Formula	Space group	System	Theory	Result
Ga6Al9As2P10Sb3	C2, no. 5	intermediate defect pair	GGA-PBEsol	calculated largest energy gap near the Fermi level 0.737 eV; calculated E_LUMO − E_HOMO 0.737 eV
BaOsBiO6	P312, no. 149	neutral O interstitial, supercell size: 27 atoms, reference: pure elements	SevenNet-l3i5 (machine-learned potential)	E_f 0.5 eV